First-principles data

Calculations on polar orthorhombic (Pca21) ZrO2 with Sc on 3.12% of the cation sites and H on 1.56% of the anion sites (stress-free, one quasi-random Zr31ScO63H cell, single domain, axis 1 the long one and 3 along the polarization as counted from fluorite) with GGA-PBEsol (remark: not checked against measurements) yield a piezoelectric constant e33 of -1.47 C m⁻², a piezoelectric constant e31 of -1.48 C m⁻², a piezoelectric constant e32 of -1.74 C m⁻², a piezoelectric constant e15 of -0.25 C m⁻² and a piezoelectric constant e24 of 0.73 C m⁻².
Calculations on polar o-ZrO2 co-doped on the cation sublattice with Sr (6.25%) and W (6.25%) (no applied stress, random alloy modelled by one Zr28Sr2W2O64 SQS, single-domain, axis convention: 1 the longest axis, 3 parallel to P on the fluorite-referenced branch) with r2SCAN meta-GGA (remark: not checked against measurements) yield a piezoelectric constant e33 of -2.66 C m⁻², a piezoelectric constant e31 of -4.20 C m⁻², a piezoelectric constant e32 of -2.79 C m⁻², a piezoelectric constant e15 of -0.51 C m⁻² and a piezoelectric constant e24 of 0.64 C m⁻².
Calculations on polar orthorhombic (Pca21) HfO2 with Sr on 3.12% of the cation sites and Ta on 6.25% of the cation sites (stress-free, one quasi-random Hf29Ta2SrO64 cell, single domain, axis 1 the long one and 3 along the polarization as counted from fluorite) with r2SCAN meta-GGA (remark: not checked against measurements) yield a piezoelectric constant e33 of -1.29 C m⁻², a piezoelectric constant e31 of -2.02 C m⁻², a piezoelectric constant e32 of -1.48 C m⁻², a piezoelectric constant e15 of -0.28 C m⁻² and a piezoelectric constant e24 of 0.68 C m⁻².
Calculations on polar orthorhombic (Pca21) HfO2 with Ca on 6.25% of the cation sites and W on 6.25% of the cation sites (stress-free, one quasi-random Hf28Ca2W2O64 cell, single domain, axis 1 the long one and 3 along the polarization as counted from fluorite) with HSE06 hybrid DFT (remark: not checked against measurements) yield a piezoelectric constant e33 of -1.42 C m⁻², a piezoelectric constant e31 of -2.47 C m⁻², a piezoelectric constant e32 of -1.57 C m⁻², a piezoelectric constant e15 of -0.37 C m⁻² and a piezoelectric constant e24 of 0.54 C m⁻².
With HSE06 hybrid DFT, we obtain for polar o-ZrO2 co-doped on the cation sublattice with Zn (6.25%) and Mo (6.25%) (no applied stress, random alloy modelled by one Zr28Zn2Mo2O64 SQS, single-domain, axis convention: 1 the longest axis, 3 parallel to P on the fluorite-referenced branch) (remark: not checked against measurements) a piezoelectric constant e33 of -1.93 C m⁻², a piezoelectric constant e31 of -3.18 C m⁻², a piezoelectric constant e32 of -2.46 C m⁻², a piezoelectric constant e15 of -0.43 C m⁻² and a piezoelectric constant e24 of 0.61 C m⁻².
Calculations on wurtzite ZnO with Al on 4.17% of the cation sites and compensating vacancies on 2.08% of the cation sites (stress-free, one quasi-random Zn45Al2O48 cell, single domain) with r²SCAN+rVV10 (remark: not checked against measurements) yield a piezoelectric constant e33 of 1.36 C m⁻², a piezoelectric constant e31 of -0.62 C m⁻², a piezoelectric constant e15 of -0.52 C m⁻² and an effective thin-film piezoelectric coefficient e31,f of -1.33 C m⁻².
Calculations on Si-substituted Pca2₁ Hf0.25Zr0.75O2, 3.12% of cation sites (no applied stress, random alloy modelled by one Zr24Hf7SiO64 SQS, single-domain, axis convention: 1 the longest axis, 3 parallel to P on the fluorite-referenced branch) with GGA-PBEsol (remark: not checked against measurements) yield a piezoelectric constant e33 of -1.61 C m⁻², a piezoelectric constant e31 of -1.85 C m⁻², a piezoelectric constant e32 of -1.72 C m⁻², a piezoelectric constant e15 of -0.37 C m⁻² and a piezoelectric constant e24 of 0.98 C m⁻².
With GGA-PBEsol, we obtain for the polar Pca2₁ phase of ZrO2 with 6.25 cat.% Y and Cl on 3.12% of anion sites (no applied stress, random alloy modelled by one Zr30Y2O62Cl2 SQS, single-domain, axis convention: 1 the longest axis, 3 parallel to P on the fluorite-referenced branch) (remark: not checked against measurements) a piezoelectric constant e33 of -1.87 C m⁻², a piezoelectric constant e31 of -1.61 C m⁻², a piezoelectric constant e32 of -1.96 C m⁻², a piezoelectric constant e15 of -0.26 C m⁻² and a piezoelectric constant e24 of 0.70 C m⁻².
With HSE06 hybrid DFT, we obtain for polar o-phase ZrO2 (Pca21, No. 29) with anion-site fractions of 1.56% N and 1.56% Cl (fully relaxed Zr32O62NCl supercell, single-domain, x_1 along the long axis and x_3 along P, with P referenced to fluorite) (remark: not checked against measurements) a piezoelectric constant e33 of -1.47 C m⁻², a piezoelectric constant e31 of -2.17 C m⁻², a piezoelectric constant e32 of -1.89 C m⁻², a piezoelectric constant e15 of -0.36 C m⁻² and a piezoelectric constant e24 of 0.61 C m⁻².
With r2SCAN meta-GGA, we obtain for polar o-HfO2 co-doped on the cation sublattice with Y (12.5%) and W (6.25%) (no applied stress, random alloy modelled by one Hf26Y4W2O64 SQS, single-domain, axis convention: 1 the longest axis, 3 parallel to P on the fluorite-referenced branch) (remark: not checked against measurements) a piezoelectric constant e33 of -1.57 C m⁻², a piezoelectric constant e31 of -2.39 C m⁻², a piezoelectric constant e32 of -1.61 C m⁻², a piezoelectric constant e15 of -0.38 C m⁻² and a piezoelectric constant e24 of 0.52 C m⁻².
Calculations on polar o-ZrO2 co-doped on the cation sublattice with Ge (3.12%) and Ce (3.12%) (no applied stress, random alloy modelled by one Zr30GeCeO64 SQS, single-domain, axis convention: 1 the longest axis, 3 parallel to P on the fluorite-referenced branch) with r²SCAN+rVV10 (remark: not checked against measurements) yield a piezoelectric constant e33 of -1.79 C m⁻², a piezoelectric constant e31 of -1.83 C m⁻², a piezoelectric constant e32 of -1.97 C m⁻², a piezoelectric constant e15 of -0.25 C m⁻² and a piezoelectric constant e24 of 0.81 C m⁻².
Calculations on polar orthorhombic (Pca21) HfO2 with Al on 3.12% of the cation sites and H on 1.56% of the anion sites (stress-free, one quasi-random Hf31AlO63H cell, single domain, axis 1 the long one and 3 along the polarization as counted from fluorite) with r2SCAN meta-GGA (remark: not checked against measurements) yield a piezoelectric constant e33 of -1.44 C m⁻², a piezoelectric constant e31 of -1.97 C m⁻², a piezoelectric constant e32 of -1.51 C m⁻², a piezoelectric constant e15 of -0.35 C m⁻² and a piezoelectric constant e24 of 0.62 C m⁻².
Calculations on polar o-ZrO2 co-doped on the cation sublattice with Sc (12.5%) and Mo (6.25%) (no applied stress, random alloy modelled by one Zr26Sc4Mo2O64 SQS, single-domain, axis convention: 1 the longest axis, 3 parallel to P on the fluorite-referenced branch) with r2SCAN meta-GGA (remark: not checked against measurements) yield a piezoelectric constant e33 of -2.10 C m⁻², a piezoelectric constant e31 of -3.13 C m⁻², a piezoelectric constant e32 of -2.44 C m⁻², a piezoelectric constant e15 of -0.50 C m⁻² and a piezoelectric constant e24 of 0.57 C m⁻².
With HSE06 hybrid DFT, we obtain for polar orthorhombic (Pca21) HfO2 with Gd on 12.5% of the cation sites and F on 6.25% of the anion sites (stress-free, one quasi-random Hf28Gd4O60F4 cell, single domain, axis 1 the long one and 3 along the polarization as counted from fluorite) (remark: not checked against measurements) a piezoelectric constant e33 of -1.07 C m⁻², a piezoelectric constant e31 of -1.38 C m⁻², a piezoelectric constant e32 of -1.11 C m⁻², a piezoelectric constant e15 of -0.22 C m⁻² and a piezoelectric constant e24 of 0.55 C m⁻².
With DFT-LDA, we obtain for polar o-ZrO2 co-doped on the cation sublattice with Mg (6.25%) and Ta (12.5%) (no applied stress, random alloy modelled by one Zr26Ta4Mg2O64 SQS, single-domain, axis convention: 1 the longest axis, 3 parallel to P on the fluorite-referenced branch) (remark: not checked against measurements) a piezoelectric constant e33 of -1.80 C m⁻², a piezoelectric constant e31 of -1.48 C m⁻², a piezoelectric constant e32 of -1.74 C m⁻², a piezoelectric constant e15 of -0.17 C m⁻² and a piezoelectric constant e24 of 0.80 C m⁻².
Calculations on polar o-HfO2 co-doped on the cation sublattice with Sr (6.25%) and Ta (12.5%) (no applied stress, random alloy modelled by one Hf26Ta4Sr2O64 SQS, single-domain, axis convention: 1 the longest axis, 3 parallel to P on the fluorite-referenced branch) with HSE06 hybrid DFT (remark: not checked against measurements) yield a piezoelectric constant e33 of -1.29 C m⁻², a piezoelectric constant e31 of -2.74 C m⁻², a piezoelectric constant e32 of -1.72 C m⁻², a piezoelectric constant e15 of -0.35 C m⁻² and a piezoelectric constant e24 of 0.63 C m⁻².
With r²SCAN+rVV10, we obtain for the polar Pca2₁ phase of Hf0.5Zr0.5O2 with 12.5 cat.% La and F on 6.25% of anion sites (no applied stress, random alloy modelled by one Hf14Zr14La4O60F4 SQS, single-domain, axis convention: 1 the longest axis, 3 parallel to P on the fluorite-referenced branch) (remark: not checked against measurements) a piezoelectric constant e33 of -1.38 C m⁻², a piezoelectric constant e31 of -1.58 C m⁻², a piezoelectric constant e32 of -1.17 C m⁻², a piezoelectric constant e15 of -0.19 C m⁻² and a piezoelectric constant e24 of 0.63 C m⁻².
Calculations on wurtzite ZnO doped with In (8.33% of cation sites), charge-compensated by cation vacancies (4.17% of cation sites) (single-domain, fully relaxed Zn42In4O48 supercell, one special quasi-random structure) with DFT-LDA (remark: not checked against measurements) yield a piezoelectric constant e33 of 2.10 C m⁻², a piezoelectric constant e31 of -0.55 C m⁻², a piezoelectric constant e15 of -0.47 C m⁻² and an effective thin-film piezoelectric coefficient e31,f of -1.84 C m⁻².
Calculations on the polar Pca2₁ phase of Hf0.5Zr0.5O2 with 12.5 cat.% Y and F on 6.25% of anion sites (no applied stress, random alloy modelled by one Hf14Zr14Y4O60F4 SQS, single-domain, axis convention: 1 the longest axis, 3 parallel to P on the fluorite-referenced branch) with DFT-LDA (remark: not checked against measurements) yield a piezoelectric constant e33 of -1.41 C m⁻², a piezoelectric constant e31 of -0.98 C m⁻², a piezoelectric constant e32 of -1.28 C m⁻², a piezoelectric constant e15 of -0.11 C m⁻² and a piezoelectric constant e24 of 0.69 C m⁻².
Calculations on polar o-HfO2 co-doped on the cation sublattice with Sc (6.25%) and Mo (3.12%) (no applied stress, random alloy modelled by one Hf29Sc2MoO64 SQS, single-domain, axis convention: 1 the longest axis, 3 parallel to P on the fluorite-referenced branch) with r²SCAN+rVV10 (remark: not checked against measurements) yield a piezoelectric constant e33 of -1.49 C m⁻², a piezoelectric constant e31 of -1.98 C m⁻², a piezoelectric constant e32 of -1.63 C m⁻², a piezoelectric constant e15 of -0.30 C m⁻² and a piezoelectric constant e24 of 0.66 C m⁻².
With HSE06 hybrid DFT, we obtain for polar o-ZrO2 co-doped on the cation sublattice with Sc (12.5%) and W (6.25%) (no applied stress, random alloy modelled by one Zr26Sc4W2O64 SQS, single-domain, axis convention: 1 the longest axis, 3 parallel to P on the fluorite-referenced branch) (remark: not checked against measurements) a piezoelectric constant e33 of -1.84 C m⁻², a piezoelectric constant e31 of -2.99 C m⁻², a piezoelectric constant e32 of -2.12 C m⁻², a piezoelectric constant e15 of -0.55 C m⁻² and a piezoelectric constant e24 of 0.43 C m⁻².
Calculations on polar o-HfO2 co-doped on the cation sublattice with Sr (6.25%) and Nb (12.5%) (no applied stress, random alloy modelled by one Hf26Nb4Sr2O64 SQS, single-domain, axis convention: 1 the longest axis, 3 parallel to P on the fluorite-referenced branch) with r2SCAN meta-GGA (remark: not checked against measurements) yield a piezoelectric constant e33 of -1.24 C m⁻², a piezoelectric constant e31 of -2.77 C m⁻², a piezoelectric constant e32 of -1.95 C m⁻², a piezoelectric constant e15 of -0.28 C m⁻² and a piezoelectric constant e24 of 0.81 C m⁻².
With HSE06 hybrid DFT, we obtain for polar o-HfO2 co-doped on the cation sublattice with Sr (6.25%) and W (6.25%) (no applied stress, random alloy modelled by one Hf28Sr2W2O64 SQS, single-domain, axis convention: 1 the longest axis, 3 parallel to P on the fluorite-referenced branch) (remark: not checked against measurements) a piezoelectric constant e33 of -1.65 C m⁻², a piezoelectric constant e31 of -2.95 C m⁻², a piezoelectric constant e32 of -1.73 C m⁻², a piezoelectric constant e15 of -0.42 C m⁻² and a piezoelectric constant e24 of 0.49 C m⁻².
Calculations on polar orthorhombic (Pca21) ZrO2 with Zn on 6.25% of the cation sites and W on 6.25% of the cation sites (stress-free, one quasi-random Zr28Zn2W2O64 cell, single domain, axis 1 the long one and 3 along the polarization as counted from fluorite) with GGA-PBEsol (remark: not checked against measurements) yield a piezoelectric constant e33 of -1.64 C m⁻², a piezoelectric constant e31 of -2.21 C m⁻², a piezoelectric constant e32 of -1.91 C m⁻², a piezoelectric constant e15 of -0.30 C m⁻² and a piezoelectric constant e24 of 0.79 C m⁻².